Calculated properties

KPrTe4 (P4/nbm); r2SCAN+rVV10; mean K Bader volume: 22.2 Å3; mean Pr Bader volume: 21.6 Å3; mean Te Bader volume: 41.6 Å3
copper cobalt iridium oxide (CuCoIrO6) (P31c, No. 159); r2SCAN+U; magnitude of the Cu spin magnetic moment with spin-orbit coupling: 0.79 Bohr magnetons; magnitude of the Ir spin magnetic moment with spin-orbit coupling: 0.63 Bohr magnetons
ZrSiSb (P4/nmm, No. 129); r²SCAN; Vzz at the Zr nucleus: -1.51 ×10²¹ V/m²; ηQ(Zr): 0.00; unsigned quadrupole coupling constant (QCC) of Zr: 6.44 MHz; highest Zr NQR frequency: 1.93 MHz; Vzz at the Si nucleus: -6.25 ×10²¹ V/m²; ηQ(Si): 0.00
Ti3NbGa2 intermetallic (P4/mmm, No. 123); r²SCAN; real dielectric function ε1(633 nm): 0.81; ε2 at 633 nm: 28
CuRbTeSe3 (P21/m, No. 11); r2SCAN+rVV10; Cu 3d PDOS at EF (states/eV/Cu atom): 0.26; Te 5s PDOS at EF (states/eV/Te atom): 0.001; Te 5p PDOS at EF (states/eV/Te atom): 0.099; Se 4p PDOS at EF (states/eV/Se atom): 0.14
C15H15NO4 (P-1); r2SCAN+rVV10; a-axis hole mass mh,a: 1.0 mₑ
ScZrNiCu intermetallic (F-43m, No. 216); r²SCAN; scandium 3d occupation number per atom: 1.9; Sc 3d-band center vs. EF (occupied states): -2.24 eV; zirconium 4d occupation number per atom: 3.3; Zr 4d-band center vs. EF (occupied states): -2.27 eV; nickel 3d occupation number per atom: 8.8; Ni 3d-band center vs. EF (occupied states): -2.19 eV
Cu8Zn3 intermetallic (C2/m, No. 12); r²SCAN; g(EF): 0.27 per eV per atom